Calculated properties

With DFT (r2SCAN), we obtain for the (20-3) surface of La8LuSc7O24 (space group P-1) a surface formation energy of 1.24 J m⁻².

With DFT (r2SCAN), we obtain for the Fe₂Co₂Ge (101̄1) surface (space group R3̄m, No. 166) an E_vac − E_F of 4.47 eV.

Calculations on Y₃ScO (space group Pm3̄m, No. 221) with r2SCAN+rVV10 yield a maximum local magnetic moment of 0.82 Bohr magnetons, a magnetic polarization J of 0.00 T, a magnitude of the spin polarisation of the Fermi-level density of states of 0.00 % and an energy by which FM order is favored over the best competing order of -57 meV per magnetic atom.

With DFT (r2SCAN), we obtain for GdDyC4 (space group Cmmm) (remark: 74% if the elements aren't told apart) a Wulff area ratio A_{hkl}/A_total for the dominant form of 37 %.

Calculations on the (20-21) surface of D019 Ti3Ga (space group P63/mmc) with DFT (r2SCAN) yield an E_vac − E_F of 4.10 eV.

With DFT (r2SCAN), we obtain for the ScZrCoSi₂ (001) surface (space group C2/m, No. 12) a surface formation energy of 1.84 J m⁻².

Calculations on BaCu₂GeS₄ (space group P3₁21, No. 152) with r2SCAN+rVV10 yield an E_form of -0.98 eV atom⁻¹.

With DFT (r2SCAN), we obtain for the Pr₃AlN (310) surface (space group Pm3̄m, No. 221) a surface formation energy of 1.19 J m⁻².

With r2SCAN+rVV10, we obtain for a neutral selenium vacancy defect in TaNi₂TeSe (space group Pnma, No. 62) a M_tot(with vacancy) − M_tot(pristine) of 0.00 Bohr magnetons.

With r2SCAN+rVV10, we obtain for FeSb3O7 (space group C2221) a maximum local magnetic moment of 3.78 Bohr magnetons, a magnetic polarization J of 0.00 T and an energy by which FM order is favored over the best competing order of -107 meV per magnetic atom.

With DFT (r2SCAN), we obtain for CaMgGeO₄ olivine a self-trapped hole (STH) binding energy of 0.76 eV and a hole polaron level above the VBM of 2.01 eV.

With DFT (r2SCAN), we obtain for YCoOs (space group Imma, No. 74) an E_form of -0.26 eV atom⁻¹.